At the DFT (PBEsol) level, a neutral Ge vacancy (next to 4 Pt) in Ti3Pt2NiGe3 (space group P3m1) (36-atom cell, from the pure elements) shows a defect formation enthalpy ΔHf of 4.09 eV.

At the HISS+SOC level, the CaLaAuZn (110) surface (space group #216) (5.2 Å thick) (remark: doubtful: it includes the strain energy of another functional's geometry) shows a surface formation energy of 0.76 J/m2.

According to DFT (PBEsol), Ti4Pt5Zn (space group #123) has an elastic stiffness coefficient c33 of 329.1 GPa, an elastic stiffness coefficient c44 of 113.0 GPa, a νH of 0.312, an isotropic aggregate VP of 4.934 km/s, an aggregate shear-wave velocity VS of 2.577 km/s and a ΘD (elastic) of 349.9 K.

At the r2SCAN meta-GGA level, Sc2TaNbPd12 (space group #139) shows a crystal density of 10.99 g/cc, an avg. NN distance rNN of 2.766 Å, a lattice parameter a of 5.587 Å, a length of lattice vector c of 15.88 Å, a mean nearest-neighbour (NN) distance of niobium for a coordination number of 12 of 2.772 Å and a mean nearest-neighbour (NN) distance of tantalum for a coordination number of 12 of 2.768 Å.

At the HSE06 hybrid DFT level, CsKMgPb (space group #11) shows a theoretical largest energy gap near the Fermi level of 0.298 eV and a theoretical energy gap between occupied and unoccupied states of 0.298 eV.

According to r2SCAN+D3(BJ)-ATM, an In atom occupying an Ag lattice site in Mg4La5Ag (space group #123) (1 out of 4) has a density of states within about 0.4 eV of the Fermi energy of 1.007 states/eV per atom.

According to r2SCAN meta-GGA, the Ti4Nb4Rh (110) surface (space group #139) (13.6 Å thick) has an avg. NN distance rNN of 2.677 Å, a slab thickness between the outermost nuclei of 11.43 Å and a minimum atomic pair distance r_min of 2.562 Å.

According to HSE06 hybrid DFT, the A15 tungsten (110) surface (4.4 Å thick) has a density of states within about 0.2 eV of the Fermi energy of 0.735 states/eV per atom.

At the r2SCAN+SOC level, a Zr atom occupying a Sn lattice site in rutile tin dioxide (space group #136) (12.5% Zr doping) shows a theoretical largest energy gap near the Fermi level of 2.225 eV and a theoretical energy gap between occupied and unoccupied states of 2.225 eV. In experiments on undoped SnO2 (P42/mnm), the band gap is 3.5 eV (approximate).

According to HSE06 hybrid DFT, Sr2CaTaO6 (space group P21/c) has a density of states within about 0.4 eV of the Fermi energy of 0.608 states/eV per atom.

At the PBEsol+DMFT level, the (110) surface of Ba2CaFeO6 (space group Fm-3m) (5.8 Å film) shows a largest screened d-shell local moment in the paramagnetic phase of 2.026 μB and a maximum instantaneous local moment of a d shell of 2.513 μB.

At the HSE06+D3 level, a 2D slab of In2Te5 (diindium pentatelluride) (space group #12) (3-layer slab) shows an E_vac − E_CBM of 3.84 eV.

At the DFT (PBEsol) level, the CsYbI3 (100) surface (space group #62) (8.6 Å thick) shows a surface formation energy of 0.19 J/m2.

According to HSE06 hybrid DFT, CdGaNO (space group #29) has a lattice parameter a of 5.809 Å, a lattice parameter b of 6.905 Å, a length of lattice vector c of 5.357 Å, a crystal density of 6.559 g/cc, an avg. NN distance rNN of 1.988 Å and a minimum atomic pair distance r_min of 1.921 Å.

At the HSE06 hybrid DFT level, Ag3AuO6 (space group #1) shows an alloy formation enthalpy from the Fdd2 parent compounds Ag2O3 and Au2O3 of -7.819 meV per atom.

According to HSE06 hybrid DFT, Mg2HgZnSe4 (space group #82) has a directionally averaged hole effective mass (harmonic mean) of 0.390 m₀ and an alloy formation enthalpy from the I-42m parent compounds Hg3ZnSe4 and Mg3ZnSe4 of 1.854 meV per atom.

According to SevenNet-0 (machine-learned potential), HfZr3N4 (space group #12) has a formation energy from the elements of -1.73 eV atom⁻¹.

At the r2SCAN meta-GGA level, a Li atom occupying a Zr lattice site in scheelite zirconium germanate (1 out of 8) shows a substitution energy E_sub of 12.87 eV.

According to r2SCAN meta-GGA, the YbCu2Si2 (100) surface (space group #139) (5.9 Å thick) has a vacuum work function of 4.25 eV.

According to HSE06 hybrid DFT, the CsCl-type YbIr (110) surface (11.6 Å thick) has a vacuum work function of 3.50 eV.

At the r2SCAN meta-GGA level, AuCu2GaTe4 (space group #121) shows a density of states within about 0.4 eV of the Fermi energy of 0.524 states/eV per atom.

At the DFT (PBEsol) level, Co4Ag4CuRu3 (space group #8) (remark: doubtful: the cell and its end members may not have kept one structure) shows an alloy formation enthalpy from the P2/m parent compounds CoAgCu and CoAgRu of 17.74 meV per atom.

At the rSCAN level, CaZnP (space group #12) (remark: doubtful: it includes the strain energy of another functional's geometry) shows a formation energy from the elements of -0.89 eV atom⁻¹.

According to HSE12+SOC, the ZrIr2Zn (110) surface (space group #225) (4.4 Å thick) (remark: doubtful: it includes the strain energy of another functional's geometry) has a surface formation energy of 2.16 J/m2.